We ran transition-state theory on ωB97M-V//r²SCAN+rVV10 with a CCSD(T) cluster correction on the reaction O-H* + (O)2AlMe* → (O)3Al* + CH4 (later ligand exchange; following O-H* + AlMe3 → O-AlMe2* + CH4 and then O-H* + O-AlMe2* → (O)2AlMe* + CH4; the grafted Al is bonded to two O and one OH of the surface) on amorphous SiO2 with 4.1 OH per nm² (1.45 nm² cell) (remark: r2SCAN+rVV10 missed its lab check on barriers; one patch of a glass that a learned potential made) and found that its log10 of the rate constant of crossing the barrier in s⁻¹ (100 °C) is -2.3, its log10 of the rate constant of crossing the barrier in s⁻¹ (200 °C) is 0.8, its log10 of the rate constant of crossing the barrier in s⁻¹ (300 °C) is 2.8 and its log10 of the rate constant of crossing the barrier in s⁻¹ (400 °C) is 4.2.